First-principles data

Q: What does LDA give for Be-Zr co-doped wurtzite GaN with 8.33% Be and 8.33% Zr on the cation sites (fully relaxed Ga40Be4Zr4N48 supercell, one special quasi-random structure) (remark: the same calculation in r2SCAN+rVV10 missed its lab check)?
A: The ε∞ (E ⊥ c) is 6.00 and the extraordinary component of the high-frequency dielectric tensor, E ∥ c is 6.23.

Q: What does r²SCAN+rVV10 give for Al,Y-codoped polar orthorhombic (Pca2_1) HfO2 with Al on 6.25% and Y on 6.25% of the cation sites and compensating vacancies on 3.12% of the O sites (unstressed, one Hf28Al2Y2O62 SQS, +P to −P along the lowest unconstrained path located, 32 f.u. switched) (remark: the polar phase is strongly distorted)?
A: The V‡ per cation site is 33.28 Å^3 and the calculated bandgap (at the transition state) is 4.2 eV.

Task: estimate the r²SCAN+rVV10 result for BMe3 adsorbed on bare Ru(0001) (molecularly adsorbed at 0.99 per nm²).
Answer: surface distortion energy 0.18 eV, molecular deformation energy on adsorption 1.32 eV, interaction energy of the strained adsorbate and surface in the distortion/interaction analysis -2.87 eV and E_ads,nl (nonlocal dispersion part of the adsorption energy) -0.60 eV

Q: What does r²SCAN+rVV10 give for the reaction O-H* + Sn(NMe2)4 → O-Sn(NMe2)3* + HNMe2 (first ligand exchange) on hydroxylated bixbyite In2O3(111) (3.4 bridging OH nm⁻²) (lateral cell area of 1.78 nm²) (remark: not checked against measurements)?
A: The adsorption energy before reaction, E(adsorbed) − E(separated) is -2.03 eV, the overall reaction energy, from separated reactants to separated products is -2.07 eV, the pre-desorption reaction energy, from separated reactants to adsorbed products is -2.46 eV and the energy of desorption of the gaseous product is 0.39 eV.

Q: What does r²SCAN give for substitutional cobalt (Co_Ge) in Ge (most stable geometry for each charge state)?
A: The relaxation volume in charge state -2 with the Fermi level at the valence band maximum is -2.6 Å^3, the relaxation volume in charge state -2 with the Fermi level at the conduction band minimum is -17.5 Å^3, the formation energy shift per percent of tensile biaxial (001) strain, q = -2, at EF = EV is 15 meV/% and the ∂E_form/∂ε for [110] uniaxial loading with free lateral relaxation, tensile strain positive, charge -2, Fermi energy at the VBM is 7 meV/%.

Q: What does HSE give for Pca2₁ Hf0.5Zr0.5O2 with 12.5% Dy on cation sites, compensated by vacancies on 3.12% of O sites (σ = 0, Hf14Zr14Dy4O62 SQS (one configuration), monodomain, direction 1 = longest axis, direction 3 = +P defined from the fluorite structure) (remark: not checked against measurements)?
A: The C11 is 313 GPa, the C22 is 384 GPa, the C33 is 387 GPa, the C23 is 130 GPa, the C13 is 101 GPa and the C12 is 132 GPa.

Q: What does r²SCAN give for Pca2₁ HfO2 with 6.25% La on cation sites, compensated by vacancies on 1.56% of O sites (Hf30La2O63 SQS (one configuration), (111) film, in-plane strain +2% biaxial, single domain, long axis labelled 1, polarization axis labelled 3 with its sense taken from the fluorite parent) (remark: not checked against measurements)?
A: The effective piezoelectric coefficient d33,f of a clamped film along the film normal is -2.01 pm/V.

Q: What does r²SCAN-D4//PBE0-D3(BJ) give for the gas-phase reaction CoCp(CO)2 → Co(CO)2 + Cp (remark: not checked against measurements)?
A: The BDE_298 is 367.7 kJ mol⁻¹.

Task: estimate the ωB97M-V/SMD//B3LYP-D4 with 12 explicit outer waters and a learned potential's vibrations result for the aqueous conversion of [Co(C2H6O2)(H2O)4]²⁺ (octahedral, quartet, ligand bound by 2 alcohol OH, protonated at coordinated alcohol O ×2) to [Co(C2H6O2)(H2O)5]²⁺ (octahedral, quartet, ligand bound by 1 alcohol OH, protonated at alcohol O and coordinated alcohol O) (balanced by liquid water; ligand, in any protonation state: ethylene glycol) (remark: not checked against measurements; unsure by about 10 kJ/mol; a structure keeps a stray imaginary mode).
Answer: standard Gibbs energy change (ΔG°, 25 °C) 2.0 kJ mol⁻¹

Q: What does HSE give for a phosphorus–vacancy defect pair (P_Si–Va_Si) in alpha-quartz SiO2 (charge state 0, total spin 1/2, approximate point group C1)?
A: The total oxygen spin population is 0.99 electrons, the total phosphorus spin population is 0.00 electrons and the total silicon spin population is 0.01 electrons.

Task: estimate the r²SCAN + Landauer transport result for B at the Σ3 (111)[1-10] symmetric tilt grain boundary (coherent twin) in fcc Rh (interstitial, 5.33 solute atoms per nm²) (remark: this method missed its lab check on pure metals' clean boundaries; the solute hardly binds there; the solute's site lies off the boundary plane; may not be converged).
Answer: additional specific resistance due to the solute 0.131 fΩ m², AR 0.205 fΩ m², 1 − T̄ (T̄ = mean electron transmission probability) 31.2 % and areal Landauer conductance 1.523 ×10¹⁵ S/m²

Task: estimate the PW6B95-D3(BJ)//ωB97X-D3(BJ) result for the gas-phase abstraction Ru(CH2CHCHCH2)(PhEt) + Cl → Ru(cyclo[C(CHCH3)CHCHCHCHCH])(CH2CHCHCH2) + HCl (PhEt: ethylbenzene) (remark: the same calculation in ωB97M-V missed its lab check on activation energies).
Answer: enthalpy of the doublet transition state relative to the separated reactants at 298 K -59.7 kJ mol⁻¹

Q: What does rev-vdW-DF2//r²SCAN+rVV10 give for dicarbonyl(cyclopentadienyl)(ethyl)ruthenium adsorbed on amorphous Al2O3 surface bearing 7.2 OH groups per nm² (slab cell with a surface area of 1.11 nm²) (remark: not checked against measurements; includes a surface proton's move; one patch of a glass that a learned potential made; the slab has a lower form)?
A: The E_ads of the molecule (negative = bound) is -0.82 eV.

Task: estimate the CCSD(T)//ωB97X-D3(BJ) result for the gas-phase dissociative electron attachment e⁻ + TiCl3(SMe) → TiCl3⁻ + SMe (remark: not checked against measurements; some of this molecule's thresholds have a large triples correction).
Answer: Eth (thermochemical, 0 K) 0.92 eV

Q: What does PBE0-D3(BJ)/SMD//B3LYP-D4 give for the Si(OSiH3)3-SiH3 + HF2⁻ reaction in water (Si-Si cleavage, cluster model of Si under native SiO_x) (associative pathway, 3 additional explicit waters, etchant concentration 1 mol/L) (remark: this method missed its lab check; B3LYP-D4 and ωB97M-V disagree, so the saddle may be misplaced)?
A: The overall free-energy barrier ΔG‡ (25 °C, largest climb from the reactants or any earlier minimum) is 82.8 kJ mol⁻¹ and the log10 of the reaction rate per bond in 1/s from the Eyring equation at 25 °C with 1 M etchant is -1.7.

Q: What does r²SCAN+rVV10 give for a Cl atom (bonded to Mo) of intact adsorbed MoCl5 on pristine iridium (111) substrate (θ = 0.98 nm⁻²) (remark: may be in another magnetic state)?
A: The Cl-Mo bond distance is 2.32 angstrom and the Δz above the uppermost heavy atom of the adsorbate-free surface is 4.5 angstrom.